{"formula": "a-InGaZnO (In:Ga:Zn = 5:1:6)", "case": "O atom (bonded to 2 In, 1 Ga and 1 Zn; 2.87 Å from the defect) at an O vacancy holding one H (charge +1; as H on metal; the missing O was bonded to 1 In, 1 Ga and 1 Zn; nearest metals Zn at 1.8 Å, Ga at 2.0 Å, In at 2.7 Å, Zn at 3.3 Å and Zn at 3.4 Å)", "xc": "LAK on r2SCAN geometries", "remark": "such values missed their lab check; a learned potential made the glass", "nuclear quadrupole coupling constant C_Q of ¹⁷O [MHz]": 2.53}
{"formula": "Ga2O3 in the amorphous state", "case": "O atom (bonded to 3 Ga at 1.84 to 1.91 Å) (the higher in coupling of 2 such), defect-free quenched configuration #1", "xc": "LAK on r2SCAN geometries", "remark": "such values missed their lab check; a learned potential made the glass", "nuclear quadrupole coupling constant C_Q of ¹⁷O [MHz]": 5.13}
{"formula": "a-InGaZnO (In:Ga:Zn = 3:1:1)", "case": "O atom (bonded to 4 In; 3.32 Å from the defect) at an O vacancy holding one H (charge -1; as H on metal; the missing O was bonded to 2 In and 2 Zn; nearest metals Ga at 1.6 Å, In at 1.6 Å, Zn at 2.1 Å, Ga at 3.2 Å and Zn at 3.4 Å)", "xc": "r²SCAN", "remark": "such values missed their lab check; a learned potential made the glass; it may ionize in a larger cell; metals trap two of the electrons, and in HSE06 such forms are almost never as stable as charge +1", "nuclear quadrupole coupling constant C_Q of ¹⁷O [MHz]": -2.07, "electric field gradient asymmetry parameter": 0.48}
{"formula": "a-InGaZnO (In:Ga:Zn = 10:1:1)", "case": "O atom (bonded to 4 In; 3.31 Å from the defect) at interstitial H (charge -1; as a hydroxyl; nearest metals In at 2.6 Å, In at 2.6 Å, In at 2.6 Å, In at 2.7 Å and In at 3.4 Å)", "xc": "LAK on r2SCAN geometries", "remark": "such values missed their lab check; a learned potential made the glass; it may ionize in a larger cell; metals trap two of the electrons, and in HSE06 such forms are almost never as stable as charge +1", "nuclear quadrupole coupling constant C_Q of ¹⁷O [MHz]": 2.26}
{"formula": "a-InGaZnO (In:Ga:Zn = 1:1:2)", "case": "O atom (bonded to 1 In, 1 Ga and 1 Zn at 1.89 to 2.06 Å), defect-free quenched configuration #6", "xc": "LAK on r2SCAN geometries", "remark": "such values missed their lab check; a learned potential made the glass", "nuclear quadrupole coupling constant C_Q of ¹⁷O [MHz]": 3.39}
{"formula": "low-density amorphous InGaZnO4 (4.75 g/cm³)", "case": "O atom (bonded to 1 In and 2 Ga at 1.84 to 2.18 Å), defect-free quenched configuration #2", "xc": "LAK on r2SCAN geometries", "remark": "such values missed their lab check; a learned potential made the glass", "nuclear quadrupole coupling constant C_Q of ¹⁷O [MHz]": 3.81}
{"formula": "amorphous In-Ga-Zn oxide (In:Ga:Zn = 2:2:1)", "case": "O atom (bonded to 2 Ga and 1 Zn at 1.86 to 1.99 Å), defect-free, quenched sample 4", "xc": "HSE06 on r2SCAN geometries", "remark": "such values missed their lab check; a learned potential made the glass", "nuclear quadrupole coupling constant C_Q of ¹⁷O [MHz]": 5.71}
{"formula": "a-InGaZnO (In:Ga:Zn = 2:1:1)", "case": "O atom (bonded to 2 In and 1 Ga; 3.17 Å from the defect) at an O vacancy (charge +2; the missing O was bonded to 2 In and 2 Zn; nearest metals Zn at 1.8 Å, Zn at 2.1 Å, In at 2.3 Å, In at 2.7 Å and Ga at 3.3 Å)", "xc": "HSE06 on r2SCAN geometries", "remark": "such values missed their lab check; a learned potential made the glass; includes a lasting rearrangement of the glass", "nuclear quadrupole coupling constant C_Q of ¹⁷O [MHz]": 4.55}
{"formula": "amorphous In-Zn-O with In:Zn = 1:1", "case": "O atom (bonded to 3 In and 1 Zn; 3.54 Å from the defect) at interstitial H (charge +1; as a hydroxyl; nearest metals Zn at 2.4 Å, Zn at 2.6 Å, In at 2.6 Å, In at 2.8 Å and In at 3.0 Å)", "xc": "r²SCAN", "remark": "such values missed their lab check; a learned potential made the glass", "nuclear quadrupole coupling constant C_Q of ¹⁷O [MHz]": -1.74, "electric field gradient asymmetry parameter": 0.70}
{"formula": "amorphous Ga-Zn-O with Ga:Zn = 2:1", "case": "O atom (bonded to 1 Ga and 2 Zn; 3.17 Å from the defect) at an O vacancy holding one H (charge -1; as H on metal; the missing O was bonded to 3 Ga; nearest metals Ga at 1.9 Å, Ga at 1.9 Å, Ga at 2.3 Å, Zn at 3.2 Å and Ga at 3.3 Å)", "xc": "r²SCAN", "remark": "such values missed their lab check; a learned potential made the glass; metals trap two of the electrons, and in HSE06 such forms are almost never as stable as charge +1", "nuclear quadrupole coupling constant C_Q of ¹⁷O [MHz]": -4.05, "electric field gradient asymmetry parameter": 0.56}
{"formula": "amorphous In-Ga-O with In:Ga = 1:5", "case": "O atom (bonded to 3 Ga at 1.83 to 1.93 Å), defect-free quenched configuration #2", "xc": "r²SCAN", "remark": "such values missed their lab check; a learned potential made the glass", "nuclear quadrupole coupling constant C_Q of ¹⁷O [MHz]": 5.12, "electric field gradient asymmetry parameter": 0.60}
{"formula": "In2O3 in the amorphous state", "case": "O atom (bonded to 4 In; 3.83 Å from the defect) at an O vacancy (charge +2; the missing O was bonded to 3 In; nearest metals In at 2.5 Å, In at 2.9 Å, In at 3.2 Å, In at 3.6 Å and In at 3.8 Å)", "xc": "r²SCAN", "remark": "such values missed their lab check; a learned potential made the glass; includes a lasting rearrangement of the glass; the sign means little, as η is near 1", "nuclear quadrupole coupling constant C_Q of ¹⁷O [MHz]": -2.70, "electric field gradient asymmetry parameter": 0.98}